{"compound": "CoNiCu4", "space_group": "#156", "system": "(11-20)-oriented surface, 7.5 Å thick", "method": "BEEF-vdW", "vacuum work function [eV]": 4.6}